Simulation summary

Q: What does revPBE give for a 2D sheet of GeSe (with the lattice vectors of GeS)?
A: The IP is 4.10 eV.

Q: What does PBEsol give for a 2D sheet of SnZrN₂Cl₂?
A: The IP is 7.01 eV.

Q: What does HSEsol give for a sheet of CrMoO6 (remark: doubtful: the run may have ended in a false, metastable or unconverged electronic or spin state)?
A: The IP is 9.84 eV.

Task: estimate the AM05 result for a 2D sheet of InSe.
Answer: IP 5.87 eV

Q: What does PBEsol give for a 2D sheet of B₂PN (biaxially strained in plane by +3%)?
A: The IP is 5.24 eV.

Q: What does MS2 give for a sheet of TiNI?
A: The IP is 5.40 eV.

Task: estimate the HSE06+D3(BJ) result for a 2D sheet of Sn₃GeSSe₇ (remark: doubtful).
Answer: IP 6.43 eV

Q: What does PBE+D4 give for a 2D sheet of InBiSe₃ (biaxially strained in plane by +1.6%) (remark: doubtful)?
A: The IP is 6.17 eV.

Task: estimate the PBEsol result for a sheet of BP.
Answer: IP 5.16 eV

Q: What does rSCAN give for a sheet of WMoSe4?
A: The IP is 5.50 eV.

Task: estimate the PBEsol result for a 2D sheet of Sn₃ZrS₈ (biaxially strained in plane by +1.2%).
Answer: IP 6.65 eV

Q: What does r2SCAN give for a sheet of PtSe2?
A: The IP is 5.96 eV.

Task: estimate the PBEsol result for a 2D sheet of H₄MgCdO₄ (biaxially strained in plane by +4%).
Answer: IP 4.32 eV

Task: estimate the HSE06@PBE result for a 2D sheet of Bi₂OS₂.
Answer: IP 5.40 eV

Task: estimate the PBE result for a 2D sheet of GaSe.
Answer: IP 5.81 eV

Q: What does PBE give for a 2D sheet of BiSb₃Te₆?
A: The IP is 5.11 eV.